First-principles data

Task: estimate the MS2 result for tetragonal TaNbCo<sub>6</sub> (P4/mmm, no. 123) (superlattice with 1/1 periodicity).
Answer: electronic DOS in a window of about ±0.4 eV centered on the Fermi energy 0.625 states/eV per atom